bulk SiGe (F-43m) in which 1.56% of the silicon sites are occupied by selenium (impurity density 3.7×10²⁰ cm⁻³) (ordered alloy, periodic dopants (q = 0, site sym. -43m), undoped r2SCAN cell, w/o SOC) was studied in LAK on r²SCAN geometries (remark: not checked against measurements; its carriers are neither clearly free nor bound), where its energy shift of the top of the valence band on doping, with the cores of the host atoms lined up equals -0.043 eV, its spectral weight retained by the valence band edge equals 98 % and its Se character of the VBM equals 0.8 %.
2H-MoTe2 (P63/mmc) with I on 1% of the Te sites (2.6×10²⁰ cm⁻³) (bulk layered crystal, periodic array of neutral dopants, at the undoped r2SCAN+rVV10 lattice, no spin-orbit coupling) was studied in LAK on r²SCAN+rVV10 geometries (remark: not checked against measurements), where its energy shift of the top of the valence band on doping, with the cores of the host atoms lined up equals -0.012 eV, its spectral weight retained by the valence band edge equals 99 %, its I character of the VBM equals 0.1 %, its CBM energy of the doped crystal relative to the pristine CBM, after alignment at the host cores equals -0.025 eV, its unfolded weight at the conduction band edge E<sub>c</sub> equals 97 % and its I character at the bottom of the conduction band equals 0.7 %.
Si-doped InAlP<sub>2</sub> (P4̅m2), 1.56% Si_P, 3.4×10²⁰ cm⁻³ (ordered-alloy model without spin-orbit coupling, periodic arrangement of neutral dopant atoms, undoped bulk r2SCAN cell dimensions) was studied in TASK on r²SCAN geometries (remark: not checked against measurements), where its energy shift of the top of the valence band on doping, with the cores of the host atoms lined up equals 0.044 eV, its spectral weight retained by the valence band edge equals 78 %, its Si character of the VBM equals 4.9 %, its minority-minus-majority spin splitting of the valence band maximum (VBM) equals -0.069 eV, its CBM energy of the doped crystal relative to the pristine CBM, after alignment at the host cores equals 0.007 eV and its unfolded weight at the conduction band edge E<sub>c</sub> equals 100 %.
Within r²SCAN, Zn<sub>2</sub>SnO<sub>4</sub> (P<sub>4122</sub>) with 6.25% of the Zn sites occupied by Sb (1.5×10²¹ cm⁻³) (charge-neutral periodic doping, site bonded to 4 oxygen atoms, cell fixed to the undoped r2SCAN lattice, dopant site symmetry 2, no spin-orbit interaction) (remark: not checked against measurements) is found to have an energy shift of the top of the valence band on doping, with the cores of the host atoms lined up of -0.057 eV, a spectral weight retained by the valence band edge of 95 %, a Sb character of the VBM of 0.1 %, a CBM energy of the doped crystal relative to the pristine CBM, after alignment at the host cores of 0.581 eV, an unfolded weight at the conduction band edge E<sub>c</sub> of 57 % and a Sb character at the bottom of the conduction band of 12 %.